Computed values

rhombohedral C60 polymer (C), iron substitutional; r²SCAN+rVV10, against HSE06's band edges; defect's donor level, below the conduction-band bottom 0.68 eV; defect's deepest level, from the nearer band edge 0.64 eV
CaSnO3 in Pnma, interstitial F; r²SCAN, against HSE06's band edges; defect's donor level, below the conduction-band bottom 1.90 eV; defect's deepest level, from the nearer band edge 1.90 eV; defect's acceptor level, above the valence-band top 2.29 eV
Ag2MgSiTe4 in I-42m, Bi on Si's site; r²SCAN+rVV10, against HSE06's band edges; defect's donor level, below the conduction-band bottom 1.32 eV; defect's acceptor level, above the valence-band top 0.66 eV; defect's deepest level, from the nearer band edge 0.66 eV; peak of the defect's emission 0.65 eV; defect's classical barrier to capture 0.85 eV
Ca2Bi2O5 in P-1, N on O's site; r²SCAN, against HSE06's band edges; defect's donor level, below the conduction-band bottom 2.17 eV; depth of N's deepest level 1.64 eV; defect's acceptor level, above the valence-band top 1.64 eV